{"compound": "CdSiSb2", "space_group": "I-42d", "system": "(110) surface, 4.5 Å film", "method": "PBEsol", "calculated Eg [eV]": 0.64}
{"compound": "BiRhBr₆", "system": "nanosheet", "method": "r2SCAN+D3(BJ)", "electron affinity (EA) [eV]": 4.83}
{"compound": "ilmenite-type ZnTiO3", "space_group": "R-3", "system": "In substituting for Zn, 1 in 8", "method": "rev-vdW-DF2", "total spin moment per cell [μB]": 0.998, "highest spin moment of any atom [μB]": 0.273}
{"compound": "BaAl₂Ga₂O₇", "space_group": "#176", "method": "HISS", "cell volume per atom [Å3/atom]": 12.0}
{"compound": "CsHgBrI₂(1 1 0) surface", "space_group": "#11", "system": "d_slab = 10.2 Å", "method": "HISS", "ionization potential (IP) [eV]": 7.40}
{"compound": "Hf₂CrMn₃", "space_group": "#166", "method": "PBEsol", "near-Fermi-level density of states (DOS, window half-width ≈ 0.4 eV) [states/eV per atom]": 1.018, "DOS spin polarization near EF [%]": 21.20, "highest spin moment of any atom [μB]": 0.877}
{"compound": "CaRuB", "space_group": "#129", "system": "neutral ruthenium monovacancy, 24-atom supercell, referenced to the pure elements", "method": "r2SCAN", "defect formation enthalpy ΔHf [eV]": 2.83}
{"compound": "CuAlGe", "space_group": "F-43m", "system": "neutral Cu-on-Ge antisite, 24-atom cell, from the pure elements", "method": "rSCAN", "remark": "doubtful: it includes the strain energy of another functional's geometry", "defect formation enthalpy ΔHf [eV]": 0.11}
{"compound": "MgAu2Ga", "space_group": "P63/mmc", "system": "(10-10) surface, 3.8 Å film", "method": "HSE06", "remark": "doubtful", "near-Fermi-level density of states (DOS, window half-width ≈ 0.2 eV) [states/eV per atom]": 0.295}
{"compound": "Mg6ZnAl", "space_group": "C2/m", "system": "neutral Mg vacancy (next to 2 Al, 8 Mg and 2 Zn), 32-atom cell", "method": "mBEEF", "near-Fermi-level density of states (DOS, window half-width ≈ 0.4 eV) [states/eV per atom]": 0.386}
{"compound": "BaCaSr₂Zn₂Bi₄", "space_group": "#8", "method": "PBEsol", "formation energy per atom [eV atom⁻¹]": -0.69}
{"compound": "BaFe₂H₆", "space_group": "#191", "method": "PET-OMat-S (machine-learned potential)", "cell volume per atom [Å3/atom]": 10.3}
{"compound": "La₅RuSe₄(1 1 0) surface", "space_group": "#87", "system": "d_slab = 13.4 Å", "method": "r2SCAN", "E_vac − EF [eV]": 2.61}
{"compound": "LaScTi₂O₆", "space_group": "#146", "method": "r2SCAN+rVV10", "remark": "doubtful: it includes the strain energy of another functional's geometry", "formation energy per atom [eV atom⁻¹]": -3.49}
{"compound": "TiMn₇In", "space_group": "#44", "method": "PBEsol", "remark": "doubtful: the cell and its end members may not have kept one structure", "ΔH_mix relative to Ti₈In (I4/mmm) and Mn₈In (I4/mmm) [meV per atom]": -41.27}
{"compound": "Zr₆PdBi₂", "space_group": "#157", "system": "neutral zirconium monovacancy (13-fold site), 27-atom host supercell", "method": "r2SCAN", "average outward relaxation of the first-neighbor shell around the defect [angstrom]": -0.019, "maximum host-atom displacement Δr_max [angstrom]": 0.107}
{"compound": "Ca₅Mg₄Y(1 0 1) surface", "space_group": "#123", "system": "d_slab = 7.6 Å", "method": "HSE12s", "remark": "doubtful: the cells may differ in a second way, such as a distortion that only some of them made, so their differences needn't come from the stated change", "E_vac − EF [eV]": 2.90}
{"compound": "VCrPt₆", "space_group": "#123", "system": "aluminum incorporated on the platinum sublattice (next to 8 Pt and 4 V), substitution level 1/24", "method": "r2SCAN", "near-Fermi-level density of states (DOS, window half-width ≈ 0.4 eV) [states/eV per atom]": 0.801, "DOS spin polarization near EF [%]": 56.01, "total spin moment per cell [μB]": 18.31, "highest spin moment of any atom [μB]": 3.410}
{"compound": "AcBr₂I(1 0 0) surface", "space_group": "#63", "system": "d_slab = 9.6 Å", "method": "HISS", "calculated Eg [eV]": 4.26}
{"compound": "Pd2AuAl", "space_group": "P4/mmm", "system": "Cu substituting for Pd, 1 in 16", "method": "PBEsol", "ΔE_sub [eV]": 0.95}
{"compound": "MgAlInTe₄", "space_group": "#40", "method": "PET-OMAD-S (machine-learned potential)", "formation energy per atom [eV atom⁻¹]": -0.46}
{"compound": "Ta₈Nb(1 1 0) surface", "space_group": "#139", "system": "d_slab = 13.9 Å", "method": "HSE06", "remark": "doubtful: it includes the strain energy of another functional's geometry", "surface energy [J/m2]": 2.64}
{"compound": "LaFeIrSi2", "space_group": "I-4m2", "system": "(100) surface, 6.1 Å film", "method": "HSE06", "E_vac − EF [eV]": 3.76}
{"compound": "Ta3WMo8", "space_group": "P1", "method": "GAM", "near-Fermi-level density of states (DOS, window half-width ≈ 0.4 eV) [states/eV per atom]": 0.477}